Simulation summary

With r2SCAN, we obtain for rhombohedral CrCuSe2 (space group R3m) a F_vib(50 K) of 30 meV/atom, a F_vib(100 K) of 25 meV/atom, a F_vib(200 K) of 6 meV/atom, a F_vib(298 K) of -25 meV/atom, a F_vib(600 K) of -163 meV/atom and a F_vib(1000 K) of -404 meV/atom.
Calculations on orthorhombic ordered Hg0.75Cd0.25Se (space group Pmn2_1) with r²SCAN+rVV10 yield a F_vib(50 K) of 16 meV/atom, a F_vib(100 K) of 6 meV/atom, a F_vib(200 K) of -29 meV/atom, a F_vib(298 K) of -75 meV/atom, a F_vib(600 K) of -261 meV/atom and a F_vib(1000 K) of -567 meV/atom.
With r2SCAN, we obtain for full-Heusler InZrNi2 a F_vib(50 K) of 26 meV/atom, a F_vib(100 K) of 21 meV/atom, a F_vib(200 K) of 0.0 meV/atom, a F_vib(298 K) of -33 meV/atom, a F_vib(600 K) of -177 meV/atom and a F_vib(1000 K) of -429 meV/atom.
With r2SCAN, we obtain for rhombohedral GaZn3B6PO12 (space group R3m) a F_vib(50 K) of 107 meV/atom, a F_vib(100 K) of 106 meV/atom, a F_vib(200 K) of 101 meV/atom, a F_vib(298 K) of 91 meV/atom, a F_vib(600 K) of 33 meV/atom and a F_vib(1000 K) of -93 meV/atom.
Calculations on tetragonal V4GaLiO8 (space group I-4) with r²SCAN+U yield a F_vib(50 K) of 74 meV/atom, a F_vib(100 K) of 74 meV/atom, a F_vib(200 K) of 68 meV/atom, a F_vib(298 K) of 56 meV/atom, a F_vib(600 K) of -16 meV/atom and a F_vib(1000 K) of -165 meV/atom.
With r2SCAN, we obtain for half-Heusler SnPtTi a F_vib(50 K) of 31 meV/atom, a F_vib(100 K) of 27 meV/atom, a F_vib(200 K) of 9 meV/atom, a F_vib(298 K) of -20 meV/atom, a F_vib(600 K) of -153 meV/atom and a F_vib(1000 K) of -388 meV/atom.
Calculations on rhombohedral HfCoF6 (space group R-3) with r²SCAN+U yield a F_vib(50 K) of 49 meV/atom, a F_vib(100 K) of 46 meV/atom, a F_vib(200 K) of 32 meV/atom, a F_vib(298 K) of 9 meV/atom, a F_vib(600 K) of -101 meV/atom and a F_vib(1000 K) of -305 meV/atom.
Calculations on trigonal PdCoTeO6 (space group P-31c) with r²SCAN+U yield a F_vib(50 K) of 74 meV/atom, a F_vib(100 K) of 73 meV/atom, a F_vib(200 K) of 66 meV/atom, a F_vib(298 K) of 52 meV/atom, a F_vib(600 K) of -24 meV/atom and a F_vib(1000 K) of -180 meV/atom.